{"formula": "HZO", "sg": "Pmma", "case": "2 + 2 superlattice", "xc": "DFT-PBE", "density [g/cm³]": 6.428, "mean distance to the nearest neighbour [Å]": 2.075, "lattice constant a [Å]": 4.018, "lattice constant b [Å]": 4.018, "lattice constant c [Å]": 10.68, "mean distance from Zr to its 6 nearest neighbours [Å]": 2.110}